{"formula": "Rh(EtCp)(cod) adsorbed on Rh(211)", "case": "cod: 1,5-cyclooctadiene", "xc": "r2SCAN+rVV10//rev-vdW-DF2", "remark": "the same calculation in rev-vdW-DF2 missed its lab check; some starts fell apart, so it may be short-lived; the slab's lower magnetic state isn't used", "adsorbate binding energy (negative = attractive) [eV]": -3.89, "formation energy relative to Rh(s), CH4(g) and H2(g) [eV]": 12.97}
{"formula": "cyclic fragment cyclo[CH(SiH3)CHCHCHCH] adsorbed on Si-terminated MoSi2(112) in its tetragonal form", "xc": "optB88-vdW//rev-vdW-DF2", "remark": "the same calculation in rev-vdW-DF2 missed its lab check", "adsorbate binding energy (negative = attractive) [eV]": -1.74, "formation energy taking SiH4(g), CH4(g) and H2(g) as reference states [eV]": 4.22}
{"formula": "AlMe2Cl adsorbed on bare amorphous Al2O3", "case": "non-dissociative adsorption, θ = 0.90 nm⁻²", "xc": "ωB97M-V//r2SCAN+rVV10", "remark": "not checked against measurements; one small patch, and a learned potential made the glass; counts from the monomer, though the vapour can be largely dimers; at best metastable, as a reacted form is lower in r2SCAN+rVV10", "electronic adsorption energy ΔE_ads, exothermic negative [eV]": -2.81}
{"formula": "CO adsorbed on hydroxylated monoclinic HfO2(-111), with 2.3 terminal OH, 2.3 bridging OH and 2.3 H2O per nm²", "case": "coverage 0.76 per nm², intact", "xc": "HSE06-D3//r2SCAN+rVV10", "remark": "not checked against measurements", "electronic adsorption energy ΔE_ads, exothermic negative [eV]": -0.46}
{"formula": "aniline adsorbed on hydroxylated anatase TiO2(001), with 4.7 terminal OH per nm²", "case": "non-dissociative adsorption, θ = 0.78 nm⁻²", "xc": "r2SCAN+rVV10", "remark": "not checked against measurements; the real surface's reconstruction is left out", "electronic adsorption energy ΔE_ads, exothermic negative [eV]": -1.07}
{"formula": "NH3 on Si(111) terminated by one F atom per surface Si atom", "case": "non-dissociative adsorption, θ = 0.87 nm⁻²", "xc": "RPA+rSE@PBEsol//r2SCAN+rVV10", "remark": "not checked against measurements; an idealized termination", "electronic adsorption energy ΔE_ads, exothermic negative [eV]": -0.41}
{"formula": "adsorbed MoO2Br on Mo(110) with preadsorbed O at 10.7 atoms/nm²", "case": "1.12 nm² of surface per periodic cell", "xc": "optB88-vdW//rev-vdW-DF2", "remark": "the same calculation in rev-vdW-DF2 missed its lab check on clean surfaces; the layer rearranges into a higher form than its reference, and a lower one may exist; the layer has a lower arrangement that the search missed", "adsorbate binding energy (negative = attractive) [eV]": -3.89}
{"formula": "SiH4/PtSi(011), Si-terminated, axes b < a < c", "xc": "r2SCAN+rVV10//rev-vdW-DF2", "remark": "the same calculation in rev-vdW-DF2 missed its lab check", "adsorbate binding energy (negative = attractive) [eV]": -0.24}